Computed values

CsScS2 (space group R3m), V(S)^× center (site 2 of 2), 28-atom cell by mTASK -> net spin magnetisation per cell 2 μB, maximum local spin moment 0.228 μB
Rb2MgZn2Se4 (space group C2/m), Cu(Mg) center, 1 in 4 by r2SCAN+rVV10 -> net spin magnetisation per cell 1 μB, maximum local spin moment 0.360 μB
teepleite (Na2H4BO4Cl), Te(Cl) center, 1 in 4 by r2SCAN-L -> net spin magnetisation per cell 1 μB, maximum local spin moment 0.405 μB
cooperite (PtS), B(Pt) center, 1 in 16 by DFT (PBEsol) (remark: doubtful: the moment doesn't fit the electron count, so bands are partly filled on this k-mesh) -> net spin magnetisation per cell 0.671 μB, maximum local spin moment 0.197 μB
MnBiS2Br (space group C2/m), V(Mn)^× center (next to 4 Br and 2 S), 30-atom cell by revTPSS (remark: not the ground state) -> net spin magnetisation per cell 23 μB, maximum local spin moment 4.232 μB
cryolite-type Na3FeF6, V(F)^× center (site 1 of 3), 40-atom cell by DFT (r2SCAN) -> net spin magnetisation per cell 19 μB, maximum local spin moment 4.108 μB
FePt3 (space group P4/mmm), Co(Pt) center (site 2 of 2), 1 in 24 by DFT (PBEsol) (remark: doubtful) -> net spin magnetisation per cell 2.006 μB
HgCoC4N4Se4 (space group I-4), B(C) center, 12.5% B by DFT (PBEsol) -> net spin magnetisation per cell 7 μB, maximum local spin moment 2.405 μB
Fr2PdF4 (space group P4/mmm), Cu(Pd) center, 1 in 4 by DFT (PBEsol) -> net spin magnetisation per cell 1 μB, maximum local spin moment 0.672 μB
In5GaAl2As8 (space group Pm), V(Al)^× center (site 1 of 2), 32-atom cell by DFT (r2SCAN) (remark: doubtful: the moment doesn't fit the electron count, so bands are partly filled on this k-mesh) -> net spin magnetisation per cell 0.857 μB, maximum local spin moment 0.220 μB
2H-SnS2 (space group P-3m1), Cr substituting for Sn, 1 in 9 by HISS (remark: doubtful) -> net spin magnetisation per cell 2 μB
breyite (CaSiO3) (space group P-1), H substituting for O (site 1 of 9), 1 in 36 by DD-RSH-CAM (remark: doubtful) -> net spin magnetisation per cell 0.500 μB, maximum local spin moment 0.040 μB
La2YScO6 (space group Pm), Ba substituting for La (site 2 of 2), 1 in 8 by vdW-DF-cx -> net spin magnetisation per cell 0.991 μB, maximum local spin moment 0.125 μB
FrInO2 (space group I-42d), V(Fr)^× center, 32-atom cell by DFT (PBEsol) -> net spin magnetisation per cell 1 μB, maximum local spin moment 0.061 μB
Rb2In2As2O (space group C2/m), N(O) center, 1 in 4 by PBEsol+SOC -> net spin magnetisation per cell 0.975 μB, maximum local spin moment 0.381 μB, largest single-atom μ_orb (magnitude) 0.002 μB
Th2NAsO (space group P3m1), C(N) center, 1 in 6 by mTASK -> net spin magnetisation per cell 1.002 μB, maximum local spin moment 0.375 μB